Calculated properties

Q: What does HSE06 on r²SCAN geometries give for an O atom (bonded to 1 In, 1 Ga and 1 Zn; 2.15 Å from the defect) at interstitial H (charge -1; as a hydroxyl; nearest metals In at 2.5 Å, In at 2.7 Å, Zn at 2.8 Å, In at 2.8 Å and In at 3.1 Å) in InGaZnO4 in a low-density amorphous state at 5.24 g/cm³ (remark: such values missed their lab check; a learned potential made the glass; metals trap two of the electrons, and in HSE06 such forms are almost never as stable as charge +1; includes a lasting rearrangement of the glass)?
A: The ¹⁷O quadrupolar coupling constant C_Q is 5.19 MHz.